Compound  Space group  Method  Centre of the most intense infrared absorption band [cm⁻¹]  Absolute infrared intensity of the most intense band [km/mol]  Total IR intensity [km/mol]  ωLO,max [cm⁻¹]
niobium dioxide fluoride  Ima2  DFT-r2SCAN  575  2447  8816  1035